* TiNbO4 (No. 44): PBEsol magnetization M 0.00 μB/atom
* K2RuCl3Br3 (R3m): PBE magnetization M 0.22 μB/atom